Calculated properties

Ti8CN2 in No. 12 was studied in r2SCAN, where its plasma frequency ωp equals 1.76 eV, its √⟨v_F²⟩ equals 2.02 ×10⁵ m/s, its figure of merit ρ0λ equals 36.1 ×10⁻¹⁶ Ω m², its ħω_p,min equals 1.63 eV, its maximum plasma energy ħω_p equals 1.95 eV and its resistivity–mean free path product along the best axis equals 29.3 ×10⁻¹⁶ Ω m².
Within r2SCAN, V2W2Mo3 in C2/m is found to have a plasma frequency ωp of 6.55 eV, a √⟨v_F²⟩ of 7.14 ×10⁵ m/s, a figure of merit ρ0λ of 8.80 ×10⁻¹⁶ Ω m², a ħω_p,min of 6.20 eV, a maximum plasma energy ħω_p of 6.97 eV and a resistivity–mean free path product along the best axis of 7.99 ×10⁻¹⁶ Ω m².
Ga5Zn3Ba2 in No. 115 was studied in r2SCAN, where its plasma frequency ωp equals 4.62 eV, its √⟨v_F²⟩ equals 6.89 ×10⁵ m/s, its figure of merit ρ0λ equals 17.0 ×10⁻¹⁶ Ω m², its ħω_p,min equals 3.65 eV, its maximum plasma energy ħω_p equals 5.04 eV and its resistivity–mean free path product along the best axis equals 14.0 ×10⁻¹⁶ Ω m².
Within r2SCAN, Ga3V2 in No. 83 is found to have a plasma frequency ωp of 2.80 eV, a √⟨v_F²⟩ of 3.07 ×10⁵ m/s, a figure of merit ρ0λ of 20.9 ×10⁻¹⁶ Ω m², a ħω_p,min of 2.41 eV, a maximum plasma energy ħω_p of 3.44 eV and a resistivity–mean free path product along the best axis of 14.5 ×10⁻¹⁶ Ω m².
Sn3ZnLa12 in No. 123 was studied in r2SCAN, where its plasma frequency ωp equals 3.15 eV, its √⟨v_F²⟩ equals 3.06 ×10⁵ m/s, its figure of merit ρ0λ equals 16.8 ×10⁻¹⁶ Ω m², its ħω_p,min equals 2.90 eV, its maximum plasma energy ħω_p equals 3.26 eV and its resistivity–mean free path product along the best axis equals 15.7 ×10⁻¹⁶ Ω m².
Within r2SCAN, Nb3BAs in Cmcm is found to have a plasma frequency ωp of 3.75 eV, a √⟨v_F²⟩ of 4.18 ×10⁵ m/s, a figure of merit ρ0λ of 15.6 ×10⁻¹⁶ Ω m², a ħω_p,min of 3.50 eV, a maximum plasma energy ħω_p of 4.16 eV and a resistivity–mean free path product along the best axis of 14.0 ×10⁻¹⁶ Ω m².
Zn2AuAg in No. 225 was studied in r2SCAN, where its plasma frequency ωp equals 9.28 eV, its √⟨v_F²⟩ equals 14.9 ×10⁵ m/s and its figure of merit ρ0λ equals 8.54 ×10⁻¹⁶ Ω m².
Within r2SCAN, Zn4Ag4La3 in No. 71 is found to have a plasma frequency ωp of 3.92 eV, a √⟨v_F²⟩ of 4.07 ×10⁵ m/s, a figure of merit ρ0λ of 14.3 ×10⁻¹⁶ Ω m², a ħω_p,min of 3.75 eV, a maximum plasma energy ħω_p of 4.13 eV and a resistivity–mean free path product along the best axis of 13.1 ×10⁻¹⁶ Ω m².
chromium nitride in No. 59 was studied in r2SCAN, where its plasma frequency ωp equals 2.71 eV, its √⟨v_F²⟩ equals 2.90 ×10⁵ m/s, its figure of merit ρ0λ equals 20.7 ×10⁻¹⁶ Ω m², its ħω_p,min equals 2.31 eV, its maximum plasma energy ħω_p equals 3.18 eV and its resistivity–mean free path product along the best axis equals 15.0 ×10⁻¹⁶ Ω m².
Within r2SCAN, Ca3Mg2In2 in Immm is found to have a plasma frequency ωp of 3.76 eV, a √⟨v_F²⟩ of 6.18 ×10⁵ m/s, a figure of merit ρ0λ of 24.9 ×10⁻¹⁶ Ω m², a ħω_p,min of 2.01 eV, a maximum plasma energy ħω_p of 5.61 eV and a resistivity–mean free path product along the best axis of 12.9 ×10⁻¹⁶ Ω m².
Within r2SCAN, BaMg3Si2 in C2/m is found to have a plasma frequency ωp of 2.28 eV, a √⟨v_F²⟩ of 3.82 ×10⁵ m/s, a figure of merit ρ0λ of 39.0 ×10⁻¹⁶ Ω m², a ħω_p,min of 1.32 eV, a maximum plasma energy ħω_p of 2.68 eV and a resistivity–mean free path product along the best axis of 29.3 ×10⁻¹⁶ Ω m².
Within r2SCAN, Ca2Pt7GaAs3 in I-4m2 is found to have a plasma frequency ωp of 2.14 eV, a √⟨v_F²⟩ of 3.06 ×10⁵ m/s, a figure of merit ρ0λ of 36.8 ×10⁻¹⁶ Ω m², a ħω_p,min of 1.13 eV, a maximum plasma energy ħω_p of 2.50 eV and a resistivity–mean free path product along the best axis of 26.9 ×10⁻¹⁶ Ω m².
Within r2SCAN, CaY in P3m1 is found to have a plasma frequency ωp of 1.23 eV, a √⟨v_F²⟩ of 2.22 ×10⁵ m/s, a figure of merit ρ0λ of 79.7 ×10⁻¹⁶ Ω m², a ħω_p,min of 0.50 eV, a maximum plasma energy ħω_p of 1.47 eV and a resistivity–mean free path product along the best axis of 57.6 ×10⁻¹⁶ Ω m².
Ir2MnHf4 in No. 166 was studied in r2SCAN, where its plasma frequency ωp equals 4.32 eV, its √⟨v_F²⟩ equals 4.95 ×10⁵ m/s, its figure of merit ρ0λ equals 13.8 ×10⁻¹⁶ Ω m², its ħω_p,min equals 4.13 eV, its maximum plasma energy ħω_p equals 4.42 eV and its resistivity–mean free path product along the best axis equals 12.9 ×10⁻¹⁶ Ω m².
Within r2SCAN, SnIrZr in No. 216 is found to have a plasma frequency ωp of 3.82 eV, a √⟨v_F²⟩ of 2.75 ×10⁵ m/s and a figure of merit ρ0λ of 10.0 ×10⁻¹⁶ Ω m².
Within r2SCAN, Al3Cu2Mg2 in No. 12 is found to have a plasma frequency ωp of 6.54 eV, a √⟨v_F²⟩ of 10.2 ×10⁵ m/s, a figure of merit ρ0λ of 12.4 ×10⁻¹⁶ Ω m², a ħω_p,min of 5.84 eV, a maximum plasma energy ħω_p of 6.89 eV and a resistivity–mean free path product along the best axis of 11.3 ×10⁻¹⁶ Ω m².
PdNi8Fe2 in No. 12 was studied in r2SCAN, where its plasma frequency ωp equals 5.29 eV, its √⟨v_F²⟩ equals 3.85 ×10⁵ m/s, its figure of merit ρ0λ equals 10.4 ×10⁻¹⁶ Ω m², its ħω_p,min equals 5.07 eV, its maximum plasma energy ħω_p equals 5.56 eV and its resistivity–mean free path product along the best axis equals 9.62 ×10⁻¹⁶ Ω m².
Within r2SCAN+rVV10, PbAg2K3Cl9 in No. 164 is found to have a plasma frequency ωp of 1.82 eV, a √⟨v_F²⟩ of 3.32 ×10⁵ m/s, a figure of merit ρ0λ of 51.2 ×10⁻¹⁶ Ω m², a ħω_p,min of 1.56 eV, a maximum plasma energy ħω_p of 1.94 eV and a resistivity–mean free path product along the best axis of 46.4 ×10⁻¹⁶ Ω m².
Within r2SCAN, Zn6Rh5Mn in No. 71 is found to have a plasma frequency ωp of 4.23 eV, a √⟨v_F²⟩ of 5.62 ×10⁵ m/s, a figure of merit ρ0λ of 16.8 ×10⁻¹⁶ Ω m², a ħω_p,min of 3.97 eV, a maximum plasma energy ħω_p of 4.51 eV and a resistivity–mean free path product along the best axis of 15.0 ×10⁻¹⁶ Ω m².
Within r2SCAN, Cr2Zr2Si2C in No. 12 is found to have a plasma frequency ωp of 2.42 eV, a √⟨v_F²⟩ of 2.83 ×10⁵ m/s, a figure of merit ρ0λ of 25.6 ×10⁻¹⁶ Ω m², a ħω_p,min of 2.01 eV, a maximum plasma energy ħω_p of 2.87 eV and a resistivity–mean free path product along the best axis of 19.2 ×10⁻¹⁶ Ω m².
Within r2SCAN, Zn4Cu2Sr3 in No. 12 is found to have a plasma frequency ωp of 3.82 eV, a √⟨v_F²⟩ of 4.47 ×10⁵ m/s, a figure of merit ρ0λ of 17.6 ×10⁻¹⁶ Ω m², a ħω_p,min of 2.61 eV, a maximum plasma energy ħω_p of 4.92 eV and a resistivity–mean free path product along the best axis of 11.6 ×10⁻¹⁶ Ω m².
Within r2SCAN, AuPdMgY in No. 216 is found to have a plasma frequency ωp of 6.55 eV, a √⟨v_F²⟩ of 7.55 ×10⁵ m/s and a figure of merit ρ0λ of 9.24 ×10⁻¹⁶ Ω m².
Zn4Pt4Sc3 in No. 71 was studied in r2SCAN, where its plasma frequency ωp equals 3.97 eV, its √⟨v_F²⟩ equals 5.13 ×10⁵ m/s, its figure of merit ρ0λ equals 16.8 ×10⁻¹⁶ Ω m², its ħω_p,min equals 3.29 eV, its maximum plasma energy ħω_p equals 4.42 eV and its resistivity–mean free path product along the best axis equals 12.7 ×10⁻¹⁶ Ω m².
Ga5IrTi in No. 123 was studied in r2SCAN, where its plasma frequency ωp equals 5.22 eV, its √⟨v_F²⟩ equals 6.73 ×10⁵ m/s, its figure of merit ρ0λ equals 12.5 ×10⁻¹⁶ Ω m², its ħω_p,min equals 3.98 eV, its maximum plasma energy ħω_p equals 5.74 eV and its resistivity–mean free path product along the best axis equals 10.4 ×10⁻¹⁶ Ω m².
AlInZn2La in No. 119 was studied in r2SCAN, where its plasma frequency ωp equals 4.45 eV, its √⟨v_F²⟩ equals 7.39 ×10⁵ m/s, its figure of merit ρ0λ equals 20.0 ×10⁻¹⁶ Ω m², its ħω_p,min equals 3.21 eV, its maximum plasma energy ħω_p equals 4.95 eV and its resistivity–mean free path product along the best axis equals 17.2 ×10⁻¹⁶ Ω m².
Ni3MgN in No. 221 was studied in r2SCAN, where its plasma frequency ωp equals 3.46 eV, its √⟨v_F²⟩ equals 3.04 ×10⁵ m/s and its figure of merit ρ0λ equals 13.3 ×10⁻¹⁶ Ω m².
SrAg2Si2 in P4/nmm was studied in r2SCAN, where its plasma frequency ωp equals 5.29 eV, its √⟨v_F²⟩ equals 7.70 ×10⁵ m/s, its figure of merit ρ0λ equals 14.0 ×10⁻¹⁶ Ω m², its ħω_p,min equals 4.43 eV, its maximum plasma energy ħω_p equals 5.67 eV and its resistivity–mean free path product along the best axis equals 12.2 ×10⁻¹⁶ Ω m².
CoTaY in No. 129 was studied in r2SCAN, where its plasma frequency ωp equals 3.81 eV, its √⟨v_F²⟩ equals 3.65 ×10⁵ m/s, its figure of merit ρ0λ equals 12.9 ×10⁻¹⁶ Ω m², its ħω_p,min equals 2.88 eV, its maximum plasma energy ħω_p equals 4.20 eV and its resistivity–mean free path product along the best axis equals 10.7 ×10⁻¹⁶ Ω m².
AlAu3Zr2 in No. 69 was studied in r2SCAN, where its plasma frequency ωp equals 4.63 eV, its √⟨v_F²⟩ equals 5.38 ×10⁵ m/s, its figure of merit ρ0λ equals 12.9 ×10⁻¹⁶ Ω m², its ħω_p,min equals 2.76 eV, its maximum plasma energy ħω_p equals 6.96 eV and its resistivity–mean free path product along the best axis equals 6.01 ×10⁻¹⁶ Ω m².
Within r2SCAN, Rh2RuY4 in No. 139 is found to have a plasma frequency ωp of 4.28 eV, a √⟨v_F²⟩ of 5.45 ×10⁵ m/s, a figure of merit ρ0λ of 15.6 ×10⁻¹⁶ Ω m², a ħω_p,min of 4.08 eV, a maximum plasma energy ħω_p of 4.38 eV and a resistivity–mean free path product along the best axis of 15.5 ×10⁻¹⁶ Ω m².
Cu2Au2In in C2/m was studied in r2SCAN, where its plasma frequency ωp equals 8.25 eV, its √⟨v_F²⟩ equals 11.9 ×10⁵ m/s, its figure of merit ρ0λ equals 8.92 ×10⁻¹⁶ Ω m², its ħω_p,min equals 7.99 eV, its maximum plasma energy ħω_p equals 8.61 eV and its resistivity–mean free path product along the best axis equals 8.37 ×10⁻¹⁶ Ω m².
Within r2SCAN, GaPdRh in No. 107 is found to have a plasma frequency ωp of 5.90 eV, a √⟨v_F²⟩ of 6.11 ×10⁵ m/s, a figure of merit ρ0λ of 8.88 ×10⁻¹⁶ Ω m², a ħω_p,min of 5.55 eV, a maximum plasma energy ħω_p of 6.06 eV and a resistivity–mean free path product along the best axis of 8.35 ×10⁻¹⁶ Ω m².